Simulation summary

HSE06-D3(BJ)//r2SCAN+rVV10 run on fluorinated wurtzite ZnO(10-10), with 11.9 F per nm², ligand transfer F* + SOCl2 → Cl* + SOFCl, which hands Cl to a top Zn atom (originally bonded to 4 F and 1 O), 1.34 nm² cell (remark: r2SCAN+rVV10 missed its lab check on barriers; the surface is metastable, as it has a lower form) finished: activation barrier relative to the adsorbed state = 0.86 eV, E_TS relative to the separated reactants = 0.37 eV, energy barrier of the back reaction from the adsorbed products = 0.60 eV
r2SCAN + Boltzmann transport run on Ti2PbC (P63/mmc) (remark: this method missed its lab check) finished: phonon-limited electrical resistivity along a at 673 K = 37.2 μΩ·cm, c-axis phonon-limited resistivity at 673 K = 140 μΩ·cm, orientationally averaged phonon-limited resistivity at 673 K = 49.2 μΩ·cm